- isolated Fe atom adsorbed at the B-type ledge of Hf(0001) (triangular microfacet geometry): transition-state theory on PBEsol (remark: the same calculation in r2SCAN+rVV10 missed its lab check on barriers; the adatom is metastable, as it's lower once it enters or rearranges the surface; functionals disagree on its spin) periphery-diffusion hopping rate per path along the foot of the step at 25 °C 7.9e+10 s⁻¹
- lone Al adatom at a square-microfaceted A step on Ag(111): transition-state theory on PBEsol with r2SCAN+rVV10's prefactor (remark: the same calculation in r2SCAN+rVV10 missed its lab check on barriers; the adatom is metastable, as it's lower once it enters or rearranges the surface) periphery-diffusion hopping rate per path along the foot of the step at 25 °C 220000 s⁻¹, periphery-diffusion hopping rate per path along the foot of the step at 100 °C 6.7e+06 s⁻¹, periphery-diffusion hopping rate per path along the foot of the step at 250 °C 3.4e+08 s⁻¹, periphery-diffusion hopping rate per path along the foot of the step at 400 °C 3e+09 s⁻¹
- single Co adatom at a close-packed step of Au(100): transition-state theory on PBEsol with r2SCAN+rVV10's prefactor (remark: the same calculation in r2SCAN+rVV10 missed its lab check on barriers) periphery-diffusion hopping rate per path along the foot of the step at 25 °C 19 s⁻¹, periphery-diffusion hopping rate per path along the foot of the step at 100 °C 3600 s⁻¹, periphery-diffusion hopping rate per path along the foot of the step at 250 °C 1.5e+06 s⁻¹, periphery-diffusion hopping rate per path along the foot of the step at 400 °C 4.1e+07 s⁻¹
- single Pd adatom at a close-packed step of Rh(100): transition-state theory on PBEsol (remark: the same calculation in r2SCAN+rVV10 missed its lab check on barriers) periphery-diffusion hopping rate per path along the foot of the step at 25 °C 1500 s⁻¹, periphery-diffusion hopping rate per path along the foot of the step at 100 °C 120000 s⁻¹, periphery-diffusion hopping rate per path along the foot of the step at 250 °C 1.7e+07 s⁻¹, periphery-diffusion hopping rate per path along the foot of the step at 400 °C 2.7e+08 s⁻¹
- isolated Bi atom adsorbed at the B-type ledge of Ru(0001) (triangular microfacet geometry): transition-state theory on RPBE with PBEsol's prefactor (remark: the same calculation in r2SCAN+rVV10 missed its lab check on barriers) periphery-diffusion hopping rate per path along the foot of the step at 25 °C 210000 s⁻¹, periphery-diffusion hopping rate per path along the foot of the step at 100 °C 4.7e+06 s⁻¹, periphery-diffusion hopping rate per path along the foot of the step at 250 °C 1.7e+08 s⁻¹, periphery-diffusion hopping rate per path along the foot of the step at 400 °C 1.2e+09 s⁻¹
- lone Al adatom at a square-microfaceted A step on Mg(0001): transition-state theory on RPBE with r2SCAN+rVV10's prefactor (remark: the same calculation in r2SCAN+rVV10 missed its lab check on barriers; the adatom is metastable, as it's lower once it enters or rearranges the surface) periphery-diffusion hopping rate per path along the foot of the step at 25 °C 89000 s⁻¹, periphery-diffusion hopping rate per path along the foot of the step at 100 °C 3.3e+06 s⁻¹, periphery-diffusion hopping rate per path along the foot of the step at 250 °C 2e+08 s⁻¹, periphery-diffusion hopping rate per path along the foot of the step at 400 °C 1.9e+09 s⁻¹